r2SCAN+rVV10 gives NH3 adsorbed on a full inhibitor layer of acetylacetone (enol) (bound by Hacac → C5H7O2* + ½ H2; 2.5 per nm²) on clean Ru(0001) (simulation cell cross-section 1.57 nm²) a d(N_ads–Ru_surf), shortest of 2.19 angstrom, a d(H_ads–O_surf), shortest of 1.76 angstrom, a d(N_ads–H_surf), shortest of 2.31 angstrom and a net Bader charge of the adsorbed molecule of 0.15 e.